Ag2SbS3 [#44] by r²SCAN+rVV10 -> modulus of rigidity (G) 7.9 GPa, Young modulus 21.9 GPa, Poisson's ratio ν 0.39, ρ_calc 5.24 g/cc, modulus of hydrostatic compression 7.7 GPa, A^U 23